Calculated properties

rhombohedral Cu₂HfBr₆ (R3̄, #148) was studied in r²SCAN+rVV10, where its highest hole effective mass in any crystal direction equals 19.3 mₑ, its vertical energy spacing from the valence band edge to the next band below equals 0.03 eV, its smallest splitting between the lowest and next conduction bands near the conduction band minimum equals 0.19 eV, its smallest energy separation to the next band among states near the valence band maximum equals 0.00 eV and its mean valence-band hole mass parallel to the layers equals 1.90 mₑ. Within PBEsol, Reuss's bound at 300 K, Al4Si7P5 (P-4m2) is found to have a PBEsol-calculated K_Reuss at 300 K of 86.9 GPa. Within PBEsol, cubic ThPb (Fm3̄m, #225) is found to have a theoretical density of 11.13 g/cm^3 and a total density of states (TDOS) at EF of 0.35 per eV per atom. Experimentally, ThPb (tetragonal, related to α-ThSi2, I41/amd) has a density of 12.51 g/cm³ (X-ray density, X-ray powder diffraction). Within PET-OMAD, anharmonic (SCPH) (on a structure that the potential relaxed and DFT didn't), tetragonal AgCuI₂ (P4̄m2, #115) (temperature: 300) is found to have a lowest static phonon frequency in the supercell at 300 K (SCPH, machine-learned potential) of 16 cm⁻¹, a lowest cell-doubling ω_static (SCPH, 300 K, MLIP) of 23 cm⁻¹, a static ω(Γ) of the lowest optical mode, if IR-active, at T = 300 K (SCPH, MLIP) of 34 cm⁻¹, a lattice anharmonicity σ from SCPH calculations at 300 K with a machine-learned force field of 0.42, a F_vib(300 K, SCPH, MLIP) of -75.2 meV/atom and a temperature above which the structure is dynamically stable by SCPH with a machine-learning interatomic potential of 0.0 K. RbCaI3 (Pnma) was studied in HSE06, where its computed VBM–CBM gap equals 4.64 eV. orthorhombic LiAgI₂ (Pmc2₁, #26) was studied in r²SCAN+rVV10, where its formation energy from the elements equals -0.80 eV/atom. tetragonal Rb₂TeI₂Cl₄ (I4/mmm, #139) was studied in r²SCAN+rVV10, where its V/N equals 34.2 Å³/atom. Within r²SCAN+rVV10, trigonal Al₂TeO₆ (P3̄1m, #162) is found to have a computed VBM–CBM gap of 2.55 eV. Within r²SCAN, tetragonal BaAg₂Sn₂ (I4/mmm, #139) is found to have a smallest principal plasma frequency ħω_p of 4.64 eV, a quasi-static Q_LSPR (−ε1/ε2) at 300 nm of 0.28, a 300 nm reflectivity of 45 % and a variation of reflectance R with polarisation at 300 nm of 0 points. BaRh3Cd2 (P6/mmm) was studied in r²SCAN, where its theoretical density equals 9.06 g/cm^3, its cohesive energy of the solid equals 3.57 eV/atom and its total density of states (TDOS) at EF equals 0.85 per eV per atom. Within HSE06, rhombohedral Sc₆WO₁₂ (R3̄, #148) is found to have a computed VBM–CBM gap of 4.68 eV. monoclinic WMo₂S₆ (Cm, #8) was studied in r²SCAN+D4, where its formation energy from the elements equals -0.97 eV/atom.